Simulation summary

compound, symmetry, case, functional, remark, result
NbO₈Ti₃, P2/m, +3% shear strain between [010] and [001], DFT-r2SCAN, doubtful, average DOS within approximately ±0.4 eV of the Fermi level 0.331 states/eV per atom
ordered In₀.₇₅Ga₀.₂₅P₀.₂₅As₀.₇₅, Pmm2, -0.75% uniaxial strain along [100], PET-OMat-S (machine-learned potential), -, "E_strained − E_unstrained 0.356 meV per atom; σ (uniaxial, tension positive) -0.566 GPa"
orthorhombic perovskite scandium aluminate, -, -2.4% biaxial strain in the (001) plane, SCAN, -, calculated minimum direct band gap 5.277 eV
CoMnSc, Amm2, +1% biaxial strain in the (100) plane, DFT-PBE, doubtful, lattice constant a 8.204 angstrom; unit cell dimension b 4.923 angstrom; lattice parameter c 8.344 angstrom; crystallographic density D_x 6.261 g/cc; mean nearest-neighbour distance 2.541 angstrom; minimum first-shell coordination distance d_min of Mn 2.382 angstrom
Ga₂Ge₃Te₆, R3m, -, rev-vdW-DF2, -, lattice constant a 4.108 angstrom; lattice parameter c 61.66 angstrom; crystallographic density D_x 6.206 g/cc; mean nearest-neighbour distance 2.818 angstrom; minimum first-shell coordination distance d_min of Te 2.797 angstrom; d_max from Te to its first coordination shell 2.973 angstrom
Cu₂PtRh, R3m, on the lattice of PtNiCu2, optB88-vdW, -, average DOS within approximately ±0.2 eV of the Fermi level 1.059 states/eV per atom; mean Fermi velocity ⟨v_F⟩ 3.419 10⁵ m/s
MgO₃Zn₂, Cm, -, DFT-PBEsol, -, "crystallographic density D_x 4.742 g/cc; mean nearest-neighbour distance 1.969 angstrom; lattice constant a 16.74 angstrom; unit cell dimension b 3.235 angstrom; lattice parameter c 5.565 angstrom; ∠(a, c) of the conventional cell 109.3 °"
O₅TaV, Pmm2, -, PBEsol+U, -, calculated VBM–CBM gap 1.08 eV